HSE06 hybrid DFT predicts that a pair made of a Li substitutional on Ga and H in an interstitial position in hexagonal GaN (charge +1, spin 1, about Cs symmetry, nucleus: Ga with 4 N at 1.91 to 1.96 Å, 3.84 Å from the atom with the most spin, mean of 2 alike) (remark: the isotropic part lacks core polarization) has a ⁶⁹Ga isotropic hyperfine coupling of -6.85 MHz and a dipolar hyperfine coupling T(⁶⁹Ga) (A∥ = A_iso + 2T) of 0.59 MHz.
PBEsol ΔSCF on r²SCAN+rVV10 geometries predicts that an N atom (in C2H6N; bonded to 2 C, and to Ga of the surface) of the adsorbed product of the step Hf(NMe2)3* → Hf(NMe2)2* + NMe2* (earlier: Hf(NMe2)4 dissociates at its bond to NMe2) on bare a-InGaZnO₄ surface (adsorbed at an areal density of 0.86/nm²) (remark: its lab check passed, but had no case like this; one small patch, and a learned potential made the glass; the product may have lower forms) has a N 1s BE (vs. E_vac of the adsorbate-free surface, one-point calibration to experiment) of 403.62 eV.
r²SCAN ΔSCF on r²SCAN+rVV10 geometries gives an Ir atom (in a molecule with no bond to the surface; bonded to 6 O) of intact adsorbed Ir(acac)3 on hydroxyl-terminated α-Al₂O₃(0001) at a bridging OH coverage of 15.3 nm⁻² (adsorbed at an areal density of 0.73/nm²) (remark: not checked against measurements; less sure for a transition metal in a compound) a core-level Ir 4f7/2 binding-energy shift (relative to Ir bonded to 6 O in gaseous Ir(acac)3) of -0.46 eV, an initial-state part of the Ir 4f7/2 shift (relative to Ir bonded to 6 O in gaseous Ir(acac)3) of 0.08 eV and a final-state (screening) part of the Ir 4f7/2 shift (relative to Ir bonded to 6 O in gaseous Ir(acac)3) of -0.54 eV.
harmonic transition-state theory on rev-vdW-DF2 gives the reaction AlI3* → AlI2* + I* on Al/Sc-terminated Al3Sc(111) precovered with 2.5 (MeCp) per nm² (slab cell with a surface area of 2.03 nm²) (remark: this method missed its lab check on clean surfaces' barriers; the surface itself rearranges; it may split as it lands; may include a further rebuilding of the surface; may be too fast, as any rise to the separated fragments isn't counted) a 200 °C forward rate constant, log10(k/s⁻¹) of 11.4, a 300 °C forward rate constant, log10(k/s⁻¹) of 11.5 and a 400 °C forward rate constant, log10(k/s⁻¹) of 11.6.
r2SCAN meta-GGA gives Nb at the Cu(111)/TaN(0001) coincidence interface with N-terminated WC-type TaN (1 solute per 0.66 nm², 4:3 surface unit cell match, twist angle 30°, TaN strain -0.6% and -0.6%) (remark: not checked against measurements; an idealized interface, with no sites tried inside the TaN; may depend strongly on the coverage; the two sides sheared, so it depends on the coverage; the fracture surfaces are metastable) a ΔE_seg (free surface) for a solute moving from a bulk Cu substitutional site onto the TaN fracture surface, negative if bound of -3.87 eV.
HSE06 on r²SCAN geometries gives an O atom (bonded to 2 In and 1 Ga; 3.47 Å from the defect) at interstitial H (charge -1; as a hydroxyl; nearest metals In at 2.5 Å, In at 2.6 Å, Ga at 2.6 Å, In at 2.6 Å and In at 2.8 Å) in amorphous In-Ga-Zn oxide (In:Ga:Zn = 3:2:1) (remark: such values missed their lab check; a learned potential made the glass; it may ionize in a larger cell; metals trap two of the electrons, and in HSE06 such forms are almost never as stable as charge +1; the sign means little, as η is near 1) a ¹⁷O C_Q of 5.03 MHz.
PBEsol on r²SCAN geometries predicts that Au in an interstitial position in TaN (space group P-6m2) (remark: not checked against measurements; it pushes an atom of N off its site) has an E_sol(Au) vs. bulk Au of 13.77 eV.
DFT-LDA predicts that Ca/Sn co-substituted wurtzite GaN with cation-site fractions of 12.5% Ca and 12.5% Sn (stress-free, single Ga₃₆Ca₆Sn₆N₄₈ special quasirandom structure, collective polarization reversal through the hexagonal-BN-like intermediate) (remark: not checked against measurements) has a ferroelectric switching barrier of 334.2 meV per formula unit, an energy of the switched state relative to the initial state, with the dopant sites unchanged of -3.0 meV per formula unit and a half of the polarisation reversal 2P_s along the c-axis of 124.6 μC/cm².
LC-ωPBE-D3(BJ)/SMD//B3LYP-D4 gives the splitting of Si(OSiH₃)(OH)₂-OH (model cluster for SiO₂) at its Si–O bond by aqueous HF with two etchant molecules taking part (reactants plus 3 explicit H2O, preformed etchant complex conc. 1 M, associative mechanism) (remark: this method missed its lab check) a ΔG(TS3, Si–O cleavage + H transfer) vs. separated reactants at 25 °C of 38.4 kJ mol⁻¹ and a ΔG of the product complex vs. separated reactants (25 °C) of 0.8 kJ mol⁻¹.
rev-vdW-DF2 gives CH₃CH₂O adsorbed on the Mo(110) surface with 2.3 preadsorbed Cp ligands per nm² (slab cell with a surface area of 1.75 nm²) (remark: this method missed its lab check on clean surfaces) a formation energy w.r.t. CH₄(g) + H₂O(g) + H₂(g) of 0.00 eV.
r²SCAN + T-matrix and Boltzmann transport predicts that Li on C's site in 4H-SiC (space group P63mc) (4H polytype, quasi-cubic (k) C site, charge +1, Li relaxed off the site, like an interstitial beside a vacancy, no free-carrier scattering, 1e20 defects/cm³, averaged over directions) (remark: this method missed its lab check on dopants that give free carriers) has a κL (300 K, defect mass perturbation only) of 424 W/m-K.
optB88-vdW on rev-vdW-DF2 geometries gives an ordered monolayer of the thiol C12H26S (R-SH → RS* + H*, R = dodecyl, H* on a surface anion) on bare RuO2(110) (3.4 molecules per nm², 2 per cell) (remark: not checked against measurements; r2SCAN+rVV10's magnetism here may be an artefact; noisy by about 0.05 eV) a φ (uncoated substrate) of 5.76 eV.